First-principles data

Nb4Se3S5 (Cm), Cm ordered phase, 50% dissimilar pairs by DFT (LDA) → density of states within about 0.4 eV of the Fermi level 0.547 states/eV per atom
Ag3TlZrS4 (P-43m), (001) plane strained biaxially by +1%, remaining dimensions unchanged by hybrid DFT (HSE06) (remark: doubtful) → electron effective mass 0.65 m_e
Ti2Ta3Si4 (P21/c) by r2SCAN+SOC → density of states within about 0.4 eV of the Fermi level 0.406 states/eV per atom
Al3S4 (Fd-3m) by DFT (r2SCAN) → calculated band gap 0.00 eV